Calculated properties

Within PBEsol+SOC, tetragonal SmCu2Ge2 in I4/mmm (remark: not the ground state) is found to have a magnetic moment of 1.12 μ_B/atom. rhombohedral Mg3MnSe2Te2 in R3m was studied in rSCAN (remark: not the ground state), where its magnetic moment equals 0.62 μ_B/atom. monoclinic CdHg2MnS4 in Cm was studied in TASK (remark: not the ground state), where its magnetic moment equals 0.63 μ_B/atom. Within BLYP, rhombohedral MnCo2Al4 in R-3m (remark: not the ground state) is found to have a magnetic moment of 0.43 μ_B/atom. Within DFT (PBEsol), La2FeZnO6 in R-3 is found to have a magnetic moment of 0.20 μ_B/atom. Within r2SCAN+SOC, NbCo2Zn in Fm-3m (-1.2% biaxial strain in the (001) plane) is found to have a magnetic moment of 0.26 μ_B/atom. rhombohedral W2CoIr3 in R-3m was studied in HSE06 hybrid DFT (remark: not the ground state), where its magnetic moment equals 0.27 μ_B/atom. Within DFT (PBEsol), hexagonal CrC2 in P6/mmm (remark: not the ground state) is found to have a magnetic moment of 0.66 μ_B/atom. Fe4Al3Ge in P4/mmm was studied in DFT (PBEsol), where its magnetic moment equals 0.20 μ_B/atom. Within HSE06 hybrid DFT, rhombohedral La6IrO12 in R-3 (uniaxial strain ε = +0.8% along [0001]) is found to have a magnetic moment of 0.16 μ_B/atom. Within HSE06 hybrid DFT, tetragonal MoCuAl2 in P4/mmm is found to have a magnetic moment of 0.18 μ_B/atom. tetragonal CoNi5Mg2C2 in I4/mmm was studied in r2SCAN meta-GGA, where its magnetic moment equals 0.21 μ_B/atom. trigonal ZrVI6 in P-31m was studied in rVV10 (remark: not the ground state), where its magnetic moment equals 0.38 μ_B/atom. orthorhombic VPd3 in Fmmm was studied in DFT (PBEsol), where its magnetic moment equals 0.08 μ_B/atom. Within r2SCAN+rVV10, monoclinic Hf3FeCo2Pt6 in C2/m is found to have a magnetic moment of 0.34 μ_B/atom. Within DFT (PBEsol), Zr2VCr in R-3m (on the lattice of Zr2VMo) is found to have a magnetic moment of 0.42 μ_B/atom. hexagonal Ti5MoN6 in P-62m was studied in r2SCAN meta-GGA, where its magnetic moment equals 0.28 μ_B/atom. Mn2CoNi9 in P-3m1 was studied in r2SCAN meta-GGA, where its magnetic moment equals 1.31 μ_B/atom. Within LDA+SOC, rhombohedral Ti3Mg2 in R-3m (biaxially strained by -2.4% in the (0001) plane, cell otherwise fixed) is found to have a magnetic moment of 0.32 μ_B/atom. 1T-VS2 (uniaxial ε_[11-20] = +2.4%, ε_⊥ = 0) was studied in r2SCAN meta-GGA, where its magnetic moment equals 0.33 μ_B/atom. Sr2LaFeO6 in Fm-3m was studied in vdW-DF-cx (remark: not the ground state), where its magnetic moment equals 0.30 μ_B/atom. trigonal Ir2Ni in P-3m1 (uniaxial strain ε = -2% along [11-20]) was studied in HISS, where its magnetic moment equals 0.38 μ_B/atom. Within PBEsol+SOC, monoclinic Cd5NiO6 in C2/m is found to have a magnetic moment of 0.17 μ_B/atom. Within r2SCAN+rVV10, rhombohedral Cu2MoBr6 in R-3 (remark: doubtful: the run may have ended in a false, metastable or unconverged electronic or spin state) is found to have a magnetic moment of 0.42 μ_B/atom.